Simulation summary

DFT-PBEsol run on ScMn2Al5 (I4/mmm) finished: volume per atom = 14.9 Å³/atom
DFT-r2SCAN run on YHf4Fe5 (P4/mmm) finished: volume per atom = 15.7 Å³/atom